{"compound": "bare W(110)", "system": "reaction MoCl5 → MoCl4* + Cl* at a full inhibitor layer of acetone (bound by acetone → C3H5O* + ½ H2; 4.7 per nm²), 1.48 nm² cell", "method": "r2SCAN+rVV10", "remark": "an unconfirmed saddle; the inhibitors move aside, over an unknown barrier", "net Bader charge of the reacting W atom at the TS [e]": 0.36, "net Bader charge of the reacting Mo atom at the TS [e]": 1.79, "net Bader charge of the reacting Cl atom at the TS [e]": -0.63}